Within r²SCAN+U+rVV10, Tl2CuCoO4 [Fddd] is found to have a calculated density of 6.43 g/cm³ and a ΔE_f with SOC of -0.713 eV/atom.